At the DFT (r2SCAN) level, an O atom (bonded to 2 In and 2 Zn; 2.72 Å from the defect) at an O vacancy (charge +2; the missing O was bonded to 4 In; nearest metals In at 2.3 Å, In at 2.5 Å, In at 2.7 Å, In at 2.8 Å and Zn at 3.1 Å) in amorphous InZnO_x (In/Zn = 1/1) (remark: not checked against measurements; a learned potential made the glass; includes a lasting rearrangement of the glass; without the cell's charged background, about 0.2 eV higher per unit of positive charge; with the core hole its sign may differ) shows an initial-state O 1s binding-energy shift (relative to its element's mean in the defect-free film) of 0.50 eV and an initial-state O 1s binding-energy shift (relative to the same atom without the defect) of 0.24 eV.
According to DFT (r2SCAN), an O atom (bonded to 1 In and 4 Zn; 2.13 Å from the defect) at interstitial H (charge +1; as a hydroxyl; nearest metals Zn at 2.4 Å, In at 2.5 Å, Zn at 2.5 Å, In at 2.6 Å and Zn at 3.0 Å) in amorphous InZnO_x (In/Zn = 1/3) (remark: not checked against measurements; a learned potential made the glass; without the cell's charged background, about 0.2 eV higher per unit of positive charge; with the core hole its sign may differ) has an initial-state O 1s binding-energy shift (relative to its element's mean in the defect-free film) of 0.04 eV and an initial-state O 1s binding-energy shift (relative to the same atom without the defect) of -0.07 eV.
According to DFT (r2SCAN), an O atom (bonded to 1 In, 2 Ga and 1 Zn; 3.91 Å from the defect) at an O vacancy holding two H (charge 0; as two H on metals; the missing O was bonded to 1 In, 1 Ga and 1 Zn; nearest metals Ga at 1.7 Å, Zn at 2.1 Å, In at 2.3 Å, Ga at 3.3 Å and Ga at 3.7 Å) in non-crystalline In–Ga–Zn oxide with [In]:[Ga]:[Zn] = 1:4:1 (remark: not checked against measurements; a learned potential made the glass; with the core hole its sign may differ) has an initial-state O 1s binding-energy shift (relative to its element's mean in the defect-free film) of 0.38 eV and an initial-state O 1s binding-energy shift (relative to the same atom without the defect) of 0.04 eV.
At the DFT (r2SCAN) level, an O atom (bonded to 2 In and 1 Ga; 2.31 Å from the defect) at an O vacancy with one H 3.5 Å away (charge -1; as H on metal; the missing O was bonded to 1 In and 2 Ga; the metals nearest to the vacant site are In at 1.5 Å, Ga at 1.7 Å, In at 2.6 Å, Ga at 2.9 Å and Ga at 3.2 Å) in amorphous In-Ga-Zn oxide (In:Ga:Zn = 1:2:1) (remark: not checked against measurements; a learned potential made the glass; metals trap two of the electrons, and in HSE06 such forms are almost never as stable as charge +1; without the cell's charged background, about 0.2 eV higher per unit of positive charge; with the core hole its sign may differ) shows an initial-state O 1s binding-energy shift (relative to its element's mean in the defect-free film) of 0.02 eV and an initial-state O 1s binding-energy shift (relative to the same atom without the defect) of -0.17 eV.
According to DFT (r2SCAN), an O atom (bonded to 3 Ga; 3.70 Å from the defect) at an O vacancy (charge +2; the missing O was bonded to 2 Ga and 2 Zn; nearest metals Ga at 2.2 Å, Zn at 2.4 Å, Ga at 2.4 Å, Zn at 2.7 Å and Zn at 2.8 Å) in amorphous Ga-Zn oxide (Ga:Zn = 2:1) (remark: not checked against measurements; a learned potential made the glass; without the cell's charged background, about 0.2 eV higher per unit of positive charge; with the core hole its sign may differ) has an initial-state O 1s binding-energy shift (relative to its element's mean in the defect-free film) of 0.87 eV and an initial-state O 1s binding-energy shift (relative to the same atom without the defect) of 0.30 eV.
According to DFT (r2SCAN), an O atom (bonded to 1 Ga and 3 Zn; 3.27 Å from the defect) at an O vacancy (charge +2; the missing O was bonded to 2 Ga and 1 Zn; nearest metals Zn at 2.0 Å, Ga at 2.2 Å, Ga at 2.9 Å, Zn at 3.3 Å and Ga at 3.5 Å) in amorphous GaZnO_x (Ga/Zn = 1/1) (remark: not checked against measurements; a learned potential made the glass; without the cell's charged background, about 0.2 eV higher per unit of positive charge; with the core hole its sign may differ) has an initial-state O 1s binding-energy shift (relative to its element's mean in the defect-free film) of 0.54 eV and an initial-state O 1s binding-energy shift (relative to the same atom without the defect) of -0.18 eV.
At the DFT (r2SCAN) level, an O atom (of a hydroxyl; neighbours Ga at 1.90 Å (which has 5 O), Ga at 2.04 Å (6 O); H at 1.000 Å; 1.0 Å from the defect) at interstitial H (charge -1; as a hydroxyl; nearest metals Ga at 2.4 Å, Ga at 2.4 Å, Ga at 2.6 Å, Ga at 2.6 Å and Ga at 2.6 Å) in amorphous Ga2O3 (remark: not checked against measurements; a learned potential made the glass; metals trap two of the electrons; includes a lasting rearrangement of the glass; without the cell's charged background, about 0.2 eV higher per unit of positive charge; with the core hole its sign may differ) shows an initial-state O 1s binding-energy shift (relative to its element's mean in the defect-free film) of -0.04 eV and an initial-state O 1s binding-energy shift (relative to the same atom without the defect) of 0.66 eV.
According to DFT (r2SCAN), an O atom (bonded to 4 In; 3.70 Å from the defect) at an O vacancy holding two H (charge 0; as two H on metals; the missing O was bonded to 3 In and 1 Ga; nearest metals In at 2.1 Å, Ga at 2.2 Å, In at 2.3 Å, In at 2.4 Å and In at 3.3 Å) in amorphous InGaO_x (In/Ga = 3/1) (remark: not checked against measurements; a learned potential made the glass; with the core hole its sign may differ) has an initial-state O 1s binding-energy shift (relative to its element's mean in the defect-free film) of 0.16 eV and an initial-state O 1s binding-energy shift (relative to the same atom without the defect) of 0.25 eV.
At the DFT (r2SCAN) level, an O atom (bonded to 1 In and 2 Ga; 2.69 Å from the defect) at interstitial H (charge -1; as H on metal; nearest metals Ga at 1.6 Å, In at 1.9 Å, Ga at 2.9 Å, In at 3.3 Å and Ga at 3.4 Å) in non-crystalline In–Ga–Zn oxide with [In]:[Ga]:[Zn] = 2:3:1 (remark: not checked against measurements; a learned potential made the glass; usually not the lowest form at this charge; includes a lasting rearrangement of the glass; without the cell's charged background, about 0.2 eV higher per unit of positive charge; with the core hole its sign may differ) shows an initial-state O 1s binding-energy shift (relative to its element's mean in the defect-free film) of 0.21 eV and an initial-state O 1s binding-energy shift (relative to the same atom without the defect) of 0.61 eV.
According to DFT (r2SCAN), an O atom (bonded to 4 Zn; 3.23 Å from the defect) at an O vacancy (charge +2; the missing O was bonded to 4 Zn; nearest metals Zn at 2.0 Å, Zn at 2.1 Å, Zn at 2.3 Å, Zn at 2.5 Å and Zn at 3.5 Å) in amorphous InZnO_x (In/Zn = 1/2) (remark: not checked against measurements; a learned potential made the glass; includes a lasting rearrangement of the glass; without the cell's charged background, about 0.2 eV higher per unit of positive charge; with the core hole its sign may differ) has an initial-state O 1s binding-energy shift (relative to its element's mean in the defect-free film) of 0.90 eV and an initial-state O 1s binding-energy shift (relative to the same atom without the defect) of 0.31 eV.
According to DFT (r2SCAN), an O atom (bonded to 3 In and 1 Ga; 2.78 Å from the defect) at an O vacancy with one H 4.0 Å away (charge -1; as H on metal; the missing O was bonded to 2 In and 2 Zn; the metals nearest to the vacant site are Ga at 1.6 Å, In at 1.6 Å, Zn at 2.1 Å, Ga at 3.2 Å and Zn at 3.4 Å) in non-crystalline In–Ga–Zn oxide with [In]:[Ga]:[Zn] = 3:1:1 (remark: not checked against measurements; a learned potential made the glass; it may ionize in a larger cell; metals trap two of the electrons, and in HSE06 such forms are almost never as stable as charge +1; without the cell's charged background, about 0.2 eV higher per unit of positive charge; with the core hole its sign may differ) has an initial-state O 1s binding-energy shift (relative to its element's mean in the defect-free film) of -0.15 eV and an initial-state O 1s binding-energy shift (relative to the same atom without the defect) of -0.01 eV.
According to DFT (r2SCAN), an O atom (bonded to 4 In; 2.43 Å from the defect) at an O vacancy (charge +2; the missing O was bonded to 2 In and 2 Zn; nearest metals Zn at 2.4 Å, In at 2.6 Å, Zn at 2.6 Å, In at 2.7 Å and In at 3.3 Å) in amorphous In-Ga-Zn oxide (In:Ga:Zn = 5:1:3) (remark: not checked against measurements; a learned potential made the glass; includes a lasting rearrangement of the glass; without the cell's charged background, about 0.2 eV higher per unit of positive charge; with the core hole its sign may differ) has an initial-state O 1s binding-energy shift (relative to its element's mean in the defect-free film) of 0.15 eV and an initial-state O 1s binding-energy shift (relative to the same atom without the defect) of 0.23 eV.
At the DFT (r2SCAN) level, an O atom (bonded to 2 In and 2 Ga; to 1 In and 2 Ga without the defect; 3.00 Å from the defect) at an O vacancy with one H 2.1 Å away (charge -1; as H on metal; the missing O was bonded to 2 In and 1 Ga; the metals nearest to the vacant site are Ga at 1.6 Å, In at 2.0 Å, In at 2.2 Å, In at 3.7 Å and Ga at 3.7 Å) in amorphous InGaO_x (In/Ga = 1/1) (remark: not checked against measurements; a learned potential made the glass; it may ionize in a larger cell; metals trap two of the electrons, and in HSE06 such forms are almost never as stable as charge +1; without the cell's charged background, about 0.2 eV higher per unit of positive charge; with the core hole its sign may differ) shows an initial-state O 1s binding-energy shift (relative to its element's mean in the defect-free film) of 0.21 eV and an initial-state O 1s binding-energy shift (relative to the same atom without the defect) of -0.23 eV.
At the DFT (r2SCAN) level, an O atom (bonded to 1 In and 2 Zn; to 1 In and 3 Zn without the defect; 1.89 Å from the defect) at an O vacancy (charge +2; the missing O was bonded to 3 In and 1 Zn; nearest metals Zn at 2.0 Å, In at 2.2 Å, In at 2.6 Å, Zn at 2.8 Å and In at 3.2 Å) in non-crystalline In–Ga–Zn oxide with [In]:[Ga]:[Zn] = 2:1:2 (remark: not checked against measurements; a learned potential made the glass; without the cell's charged background, about 0.2 eV higher per unit of positive charge; with the core hole its sign may differ) shows an initial-state O 1s binding-energy shift (relative to its element's mean in the defect-free film) of 0.21 eV and an initial-state O 1s binding-energy shift (relative to the same atom without the defect) of -0.28 eV.
According to DFT (r2SCAN), an O atom (bonded to 3 Ga; 3.36 Å from the defect) at an O vacancy with one H 2.9 Å away (charge -1; as H on metal; the missing O was bonded to 3 Ga; the metals nearest to the vacant site are Ga at 1.6 Å, Ga at 1.6 Å, Ga at 2.1 Å, Ga at 3.4 Å and Ga at 3.4 Å) in amorphous GaZnO_x (Ga/Zn = 5/1) (remark: not checked against measurements; a learned potential made the glass; metals trap two of the electrons; without the cell's charged background, about 0.2 eV higher per unit of positive charge; with the core hole its sign may differ) has an initial-state O 1s binding-energy shift (relative to its element's mean in the defect-free film) of -0.53 eV and an initial-state O 1s binding-energy shift (relative to the same atom without the defect) of 0.04 eV.
At the DFT (r2SCAN) level, an O atom (bonded to 2 Ga and 1 Zn; to 2 Ga and 2 Zn without the defect; 3.04 Å from the defect) at interstitial H (charge +1; as a hydroxyl; nearest metals Ga at 2.2 Å, Zn at 2.3 Å, Zn at 2.3 Å, Zn at 2.7 Å and Zn at 2.8 Å) in non-crystalline In–Ga–Zn oxide with [In]:[Ga]:[Zn] = 1:3:6 (remark: not checked against measurements; a learned potential made the glass; includes a lasting rearrangement of the glass; without the cell's charged background, about 0.2 eV higher per unit of positive charge; with the core hole its sign may differ) shows an initial-state O 1s binding-energy shift (relative to its element's mean in the defect-free film) of 0.61 eV and an initial-state O 1s binding-energy shift (relative to the same atom without the defect) of -0.44 eV.
At the DFT (r2SCAN) level, an O atom (bonded to 2 In and 1 Ga; 1.71 Å from the defect) at interstitial H (charge -1; as a hydroxyl; nearest metals In at 2.5 Å, In at 2.6 Å, Ga at 2.6 Å, In at 2.6 Å and In at 2.8 Å) in non-crystalline In–Ga–Zn oxide with [In]:[Ga]:[Zn] = 3:2:1 (remark: not checked against measurements; a learned potential made the glass; it may ionize in a larger cell; metals trap two of the electrons, and in HSE06 such forms are almost never as stable as charge +1; without the cell's charged background, about 0.2 eV higher per unit of positive charge; with the core hole its sign may differ) shows an initial-state O 1s binding-energy shift (relative to its element's mean in the defect-free film) of 0.09 eV and an initial-state O 1s binding-energy shift (relative to the same atom without the defect) of 0.11 eV.
According to DFT (r2SCAN), an O atom (bonded to 3 In; 2.61 Å from the defect) at an O vacancy with one H 4.1 Å away (charge -1; as H on metal; the missing O was bonded to 1 In and 2 Ga; the metals nearest to the vacant site are In at 1.6 Å, In at 1.6 Å, In at 2.9 Å, In at 3.2 Å and Ga at 3.5 Å) in amorphous InGaO_x (In/Ga = 2/1) (remark: not checked against measurements; a learned potential made the glass; metals trap two of the electrons, and in HSE06 such forms are almost never as stable as charge +1; without the cell's charged background, about 0.2 eV higher per unit of positive charge; with the core hole its sign may differ) has an initial-state O 1s binding-energy shift (relative to its element's mean in the defect-free film) of 0.17 eV and an initial-state O 1s binding-energy shift (relative to the same atom without the defect) of 0.24 eV.
At the DFT (r2SCAN) level, an O atom (bonded to 2 In and 2 Ga; 3.41 Å from the defect) at an O vacancy (charge +2; the missing O was bonded to 1 In and 2 Ga; nearest metals Ga at 2.1 Å, Ga at 2.4 Å, Ga at 2.8 Å, In at 3.2 Å and Ga at 3.4 Å) in amorphous InGaO_x (In/Ga = 1/2) (remark: not checked against measurements; a learned potential made the glass; includes a lasting rearrangement of the glass; without the cell's charged background, about 0.2 eV higher per unit of positive charge; with the core hole its sign may differ) shows an initial-state O 1s binding-energy shift (relative to its element's mean in the defect-free film) of 0.44 eV and an initial-state O 1s binding-energy shift (relative to the same atom without the defect) of 0.04 eV.
At the DFT (r2SCAN) level, an O atom (neighbours Zn at 2.02 Å (which has 5 O), In at 2.14 Å (6 O), In at 2.24 Å (5 O), In at 2.29 Å (5 O)) in amorphous InZnO_x (In/Zn = 5/1) (quenched structure 4, no defects) (remark: not checked against measurements; a learned potential made the glass) shows an initial-state O 1s binding-energy shift (relative to its element's mean in the defect-free film) of 0.46 eV.
At the DFT (r2SCAN) level, an O atom (bonded to 1 In, 1 Ga and 1 Zn; 3.16 Å from the defect) at interstitial H (charge +1; as a hydroxyl; nearest metals Zn at 2.4 Å, Ga at 2.6 Å, Zn at 2.6 Å, Zn at 2.7 Å and In at 2.8 Å) in amorphous In-Ga-Zn oxide (In:Ga:Zn = 5:1:6) (remark: not checked against measurements; a learned potential made the glass; without the cell's charged background, about 0.2 eV higher per unit of positive charge; with the core hole its sign may differ) shows an initial-state O 1s binding-energy shift (relative to its element's mean in the defect-free film) of 0.00 eV and an initial-state O 1s binding-energy shift (relative to the same atom without the defect) of 0.13 eV.
At the DFT (r2SCAN) level, an O atom (bonded to 2 In and 1 Zn; to 2 In and 2 Zn without the defect; 2.79 Å from the defect) at an O vacancy with one H 4.0 Å away (charge -1; as H on metal; the missing O was bonded to 2 In and 2 Zn; the metals nearest to the vacant site are In at 1.3 Å, In at 1.7 Å, In at 2.8 Å, Zn at 3.8 Å and Ga at 3.8 Å) in non-crystalline In–Ga–Zn oxide with [In]:[Ga]:[Zn] = 3:1:2 (remark: not checked against measurements; a learned potential made the glass; metals trap two of the electrons, and in HSE06 such forms are almost never as stable as charge +1; without the cell's charged background, about 0.2 eV higher per unit of positive charge; with the core hole its sign may differ) shows an initial-state O 1s binding-energy shift (relative to its element's mean in the defect-free film) of -0.67 eV and an initial-state O 1s binding-energy shift (relative to the same atom without the defect) of -0.55 eV.
According to DFT (r2SCAN), an O atom (bonded to 1 Ga and 2 Zn; 2.90 Å from the defect) at interstitial H (charge +1; as a hydroxyl; nearest metals Zn at 2.2 Å, Ga at 2.5 Å, Zn at 2.5 Å, Zn at 2.9 Å and Ga at 3.0 Å) in amorphous GaZnO_x (Ga/Zn = 1/2) (remark: not checked against measurements; a learned potential made the glass; without the cell's charged background, about 0.2 eV higher per unit of positive charge; with the core hole its sign may differ) has an initial-state O 1s binding-energy shift (relative to its element's mean in the defect-free film) of -0.19 eV and an initial-state O 1s binding-energy shift (relative to the same atom without the defect) of 0.09 eV.
According to DFT (r2SCAN), an O atom (bonded to 1 In and 3 Zn; 3.35 Å from the defect) at an O vacancy (charge 0; the missing O was bonded to 1 In and 2 Zn; nearest metals Zn at 1.2 Å, In at 1.8 Å, Zn at 2.5 Å, Zn at 3.3 Å and Zn at 3.3 Å) in amorphous In-Ga-Zn oxide (In:Ga:Zn = 2:1:3) (remark: not checked against measurements; a learned potential made the glass; with the core hole its sign may differ) has an initial-state O 1s binding-energy shift (relative to its element's mean in the defect-free film) of -0.12 eV and an initial-state O 1s binding-energy shift (relative to the same atom without the defect) of 0.01 eV.
At the DFT (r2SCAN) level, an O atom (bonded to 1 Ga and 2 Zn; 2.79 Å from the defect) at an O vacancy (charge +2; the missing O was bonded to 1 Ga and 3 Zn; nearest metals Zn at 2.3 Å, Zn at 2.4 Å, Zn at 2.5 Å, Ga at 3.1 Å and Zn at 3.4 Å) in amorphous Ga-Zn oxide (Ga:Zn = 1:5) (remark: not checked against measurements; a learned potential made the glass; includes a lasting rearrangement of the glass; without the cell's charged background, about 0.2 eV higher per unit of positive charge; with the core hole its sign may differ) shows an initial-state O 1s binding-energy shift (relative to its element's mean in the defect-free film) of 0.36 eV and an initial-state O 1s binding-energy shift (relative to the same atom without the defect) of 0.75 eV.
According to DFT (r2SCAN), an O atom (of a hydroxyl; neighbours Zn at 2.12 Å (which has 5 O), In at 2.18 Å (5 O), In at 2.34 Å (6 O); H at 0.987 Å; 0.99 Å from the defect) at interstitial H (charge +1; as a hydroxyl; nearest metals In at 2.5 Å, Zn at 2.5 Å, In at 2.6 Å, In at 2.8 Å and In at 3.0 Å) in non-crystalline In–Ga–Zn oxide with [In]:[Ga]:[Zn] = 4:1:1 (remark: not checked against measurements; a learned potential made the glass; without the cell's charged background, about 0.2 eV higher per unit of positive charge; with the core hole its sign may differ) has an initial-state O 1s binding-energy shift (relative to its element's mean in the defect-free film) of 1.29 eV and an initial-state O 1s binding-energy shift (relative to the same atom without the defect) of 1.65 eV.
According to DFT (r2SCAN), an O atom (bonded to 2 Ga and 1 Zn; 3.60 Å from the defect) at an O vacancy (charge 0; the missing O was bonded to 1 Ga and 3 Zn; nearest metals Zn at 1.2 Å, Ga at 1.4 Å, Zn at 3.0 Å, Zn at 3.2 Å and Ga at 3.2 Å) in amorphous In-Ga-Zn oxide (In:Ga:Zn = 1:3:2) (remark: not checked against measurements; a learned potential made the glass; includes a lasting rearrangement of the glass; with the core hole its sign may differ) has an initial-state O 1s binding-energy shift (relative to its element's mean in the defect-free film) of 0.15 eV and an initial-state O 1s binding-energy shift (relative to the same atom without the defect) of -0.06 eV.
According to DFT (r2SCAN), an O atom (bonded to 4 In; 3.97 Å from the defect) at an O vacancy holding one H (charge +1; as H on metal; the missing O was bonded to 4 In; nearest metals In at 1.9 Å, In at 2.2 Å, In at 2.2 Å, In at 2.7 Å and In at 3.4 Å) in am-In2O3 (remark: not checked against measurements; a learned potential made the glass; without the cell's charged background, about 0.2 eV higher per unit of positive charge; with the core hole its sign may differ) has an initial-state O 1s binding-energy shift (relative to its element's mean in the defect-free film) of 0.28 eV and an initial-state O 1s binding-energy shift (relative to the same atom without the defect) of 0.10 eV.
At the DFT (r2SCAN) level, an O atom (bonded to 2 In and 1 Zn; 2.88 Å from the defect) at two interstitial H from a split H2 (charge 0; as one H on metal and a hydroxyl; the metals nearest to either H are Zn at 1.6 Å, Zn at 2.5 Å, In at 2.6 Å, In at 2.6 Å and In at 2.8 Å) in non-crystalline In–Ga–Zn oxide with [In]:[Ga]:[Zn] = 1:1:2 (remark: not checked against measurements; a learned potential made the glass; with the core hole its sign may differ) shows an initial-state O 1s binding-energy shift (relative to its element's mean in the defect-free film) of -0.50 eV and an initial-state O 1s binding-energy shift (relative to the same atom without the defect) of -0.10 eV.
At the DFT (r2SCAN) level, an O atom (bonded to 3 In and 2 Zn; 3.07 Å from the defect) at an O vacancy (charge +2; the missing O was bonded to 3 In and 1 Zn; nearest metals Zn at 2.0 Å, In at 2.4 Å, In at 2.5 Å, In at 2.6 Å and In at 3.3 Å) in amorphous InZnO_x (In/Zn = 2/1) (remark: not checked against measurements; a learned potential made the glass; without the cell's charged background, about 0.2 eV higher per unit of positive charge; with the core hole its sign may differ) shows an initial-state O 1s binding-energy shift (relative to its element's mean in the defect-free film) of -0.02 eV and an initial-state O 1s binding-energy shift (relative to the same atom without the defect) of 0.23 eV.
According to DFT (r2SCAN), an O atom (bonded to 2 In and 1 Zn; 2.73 Å from the defect) at an O vacancy holding one H (charge -1; as H on metal; the missing O was bonded to 1 Ga and 3 Zn; nearest metals Zn at 1.6 Å, Zn at 1.8 Å, Ga at 1.9 Å, Zn at 2.0 Å and In at 3.4 Å) in am-InGaZnO4 (remark: not checked against measurements; a learned potential made the glass; metals trap two of the electrons, and in HSE06 such forms are almost never as stable as charge +1; without the cell's charged background, about 0.2 eV higher per unit of positive charge; with the core hole its sign may differ) has an initial-state O 1s binding-energy shift (relative to its element's mean in the defect-free film) of -0.51 eV and an initial-state O 1s binding-energy shift (relative to the same atom without the defect) of -0.16 eV.
According to DFT (r2SCAN), an O atom (bonded to 4 Zn; 3.65 Å from the defect) at interstitial H (charge -1; as H on metal; nearest metals Zn at 1.7 Å, Zn at 1.7 Å, Zn at 1.7 Å, Zn at 3.3 Å and Zn at 3.4 Å) in amorphous InZnO_x (In/Zn = 1/5) (remark: not checked against measurements; a learned potential made the glass; usually not the lowest form at this charge; without the cell's charged background, about 0.2 eV higher per unit of positive charge; with the core hole its sign may differ) has an initial-state O 1s binding-energy shift (relative to its element's mean in the defect-free film) of 0.12 eV and an initial-state O 1s binding-energy shift (relative to the same atom without the defect) of -0.25 eV.